First-principles data

InGa2AlO6 in Pna21, orthorhombic; r2SCAN+rVV10; mass density 5.93 g/cm³; energy above the lowest-energy combination of other phases 41 meV per atom
tetrapalladium sulfide (210) in P-421c, tetragonal; r2SCAN; surface formation energy 1.2 J/m2
ScHfN2 in P4/mmm, (110) surface; PBEsol; E_vac − EF 2.2 eV
Mg3CdSe4 in Pmn21, orthorhombic; HSE06+D3; theoretical direct gap Eg^dir 3.27 eV; theoretical band-gap energy (incl. SOC) 3.13 eV; mass density 4.03 g/cm³; energy above the lowest-energy combination of other phases 67 meV per atom